Gd16MnSi7O40 (P1, #1) by r2SCAN meta-GGA -> crystal density 6.77 g/cm³, signed distance to the hull of all other phases (positive above) 18 meV/atom, E_coh 6.84 eV/atom
TlMgI3 (Pnma) by r2SCAN meta-GGA -> shear modulus G 10 GPa, elastic modulus 24 GPa
Cu5CdSi8O20(OH)4 (P-1, #2), scheme: MBD-FI, parts: layers by HSE06+MBD-FI (on r2SCAN+U+rVV10's structures) -> exfoliation energy at the HSE06+MBD-FI level 9.9 meV/Å²
Ti2VO6 (P42/mnm), element: O by r2SCAN+U -> energy to create one oxygen vacancy on a crystal facet 1.77 eV
Ca3SbBO3 (P63/mmc), (11-28) surface by r2SCAN meta-GGA -> E_surf 0.91 J/m2
WPt2 intermetallic (Cmcm, #63), (021) surface by r2SCAN meta-GGA -> E_surf 2.50 J/m2
titanium molybdenum zinc carbide (Ti2Mo2ZnC3) (P6_3/mmc, #194) by r2SCAN meta-GGA -> net spin moment 0.00 μB/atom
Zr2Fe3Co intermetallic (R-3m, #166), (01-15) surface by r2SCAN meta-GGA -> work function Φ 3.84 eV
La2PS (R-3m, #166) by r2SCAN meta-GGA -> E_form -2.19 eV/atom
BaPtAs2 (Cmcm) by r2SCAN meta-GGA -> shear modulus G 29 GPa, elastic modulus 77 GPa
K4Ta2Se9 (P2/c) by r2SCAN meta-GGA -> volume 34.8 Å3/atom
LiTa3Os4 intermetallic (P4/mmm, #123) by r2SCAN meta-GGA -> E_form -0.38 eV/atom
Ba4Sb3O10 (Cm, #8) by r2SCAN meta-GGA -> crystal density 6.44 g/cm³, signed distance to the hull of all other phases (positive above) 72 meV/atom, E_coh 4.89 eV/atom
Ni7Pt4Te (Immm) by r2SCAN meta-GGA (remark: the magnetic order is undecided) -> largest site-resolved magnetic moment 1.00 μB, volume magnetization μ_0M 0.47 T, Fermi-level spin polarization magnitude 66 %, energy of the lowest non-ferromagnetic order relative to the ferromagnetic state 0.0 meV per magnetic atom
Ta5SeS2 (P4mm) by r2SCAN+D4 -> shear modulus G 51 GPa, elastic modulus 126 GPa
CaPd2Ga2 intermetallic (I4/mmm, #139) by derived from r2SCAN, and from the RPA on the lowest face (on RPBE's orbitals, with r2SCAN's relaxation) -> Rice–Thomson ratio μb/γ (b = atomic spacing, γ = RPA surface energy) 6.1